Calculations on a surface Rh atom (bonded to 9 Rh, and to W of the adsorbate; level with the adsorbate-free surface's top heavy atom) beside reacted WCl6 (split into Cl5W (on Rh) and Cl (on Rh)) on bare Rh(111) (coverage 1.01 per nm²) with PBEsol ΔSCF on r2SCAN+rVV10 geometries (remark: its lab check passed, but had no case like this; other products may be lower) yield a BE(Rh 3d5/2) relative to the Fermi edge with single-line experimental calibration of 307.19 eV and a Rh 3d5/2 binding energy shift relative to the substrate peak of -0.03 eV.